First-principles data

ThCl4 (I41/a), (110) surface, 9.1 Å film by r²SCAN+SOC => electron affinity χ 4.36 eV
cesium scandium silver fluoride (Cs₂ScAgF₆) (Fm3̄m, no. 225), (110) surface, 12.6 Å film by r²SCAN+rVV10 => electron affinity χ 3.01 eV